DFT results

Within r2SCAN+D3(BJ), a neutral Li interstitial in VB2F8 [C2/m] (33-atom cell) is found to have a largest shift of a host atom of 1.385 Å.